Calculated properties

Task: estimate the DFT-PBEsol result for the (112̄0) surface of ordered Mg₀.₂Cd₀.₄Zn₀.₄Se in R3m (thickness t = 8.3 Å).
Answer: ionization potential (IP) 5.79 eV

Task: estimate the r2SCAN+D3(BJ)-ATM result for Y2Pt in Pnma.
Answer: N(E) within ~0.4 eV of EF 0.889 states/eV per atom

Task: estimate the DFT-PBEsol result for a neutral N interstitial in MgIrPtZn in F-43m (32-atom cell, from the pure elements).
Answer: formation energy 2.88 eV

Task: estimate the DFT (r2SCAN) result for a neutral O vacancy (site 4 of 4) in Ba2In2O5 in Pmm2 (36-atom cell).
Answer: average nearest-neighbor outward relaxation at the defect site -0.158 Å and maximum atomic displacement in the host lattice 0.255 Å